Computed values

α-quartz silica in #154, Cu–Zr defect pair (Cu_i–Zr_Si), charge +1, atom: Cu with 4 O at 2.03 to 2.14 Å, part of the defect by PBEsol ΔSCF on r2SCAN geometries (remark: such values missed their lab check, which had only other elements) => Cu 2p core-level binding energy shift relative to interstitial Cu in charge state +1 -0.29 eV